DFT results

crystal & symmetry & case & theory & result \\
\hline
Mo3P & I-42m & - & r2SCAN, from the Fermi surface & mean intraband plasma frequency 2.62 eV \\
AlICl4 & C2/c & - & r2SCAN+D4 & magnetization M 0.00 μ_B/atom \\
InS & C2/m, no. 12 & - & r2SCAN, averaged at 300 K & average hole effective mass 0.39 m0 \\
Y$_4$O$_5$Cl$_2$ & R-3m, no. 166 & - & PET-MAD, harmonic, on a structure that the potential relaxed and DFT didn't & wavenumber of the lowest-lying q = 0 optical phonon computed with an ML potential (negative for an unstable mode) 49 cm^-1; highest Γ-point phonon frequency without LO-TO splitting (machine-learning potential) 579 cm^-1; lowest vibrational wavenumber among modes that double the unit cell (machine-learned force field, negative when imaginary) 9 cm^-1; largest imaginary phonon frequency from a machine-learning potential (given as negative, 0 if none) 0 cm^-1; highest phonon wavenumber calculated with a machine-learning force field 579 cm^-1; average vibrational frequency calculated with a machine-learned force field 283 cm^-1 \\
AlSrSiH & P3m1, no. 156 & - & r2SCAN meta-GGA & volume 19.1 Å^3/atom \\
AuPtSc$_2$ & P4/mmm, no. 123 & wavelength: 633, thickness: 10 & DFT (PBEsol) & lowest of the three principal plasma energies 6.26 eV; principal plasma energy ratio ħω_p,mid/ħω_p,max 1; optical reflectance for 633 nm light 55 %; −ε′/ε″ (633 nm) 0.76; CIELAB lightness 68; a* value 12 \\
Pt$_2$Cs$_3$Ge$_2$I & Cmcm, no. 63 & - & r2SCAN+rVV10 & ΔE$_f$ -0.72 eV atom⁻¹ \\
SnNaP & R3m, no. 160 & - & HSE06+D3 & ΔE$_f$ -0.35 eV atom⁻¹ \\